Ti2Co3Al3 (P-4m2), -0.75% biaxial strain in the (001) plane | PET-OMat-S (machine-learned potential) | volume per atom: 13.3 Å3/atom
AgAl2Cu2 (R3m, #160) | SevenNet-l3i5 (machine-learned potential) | ΔEf: -0.09 eV atom⁻¹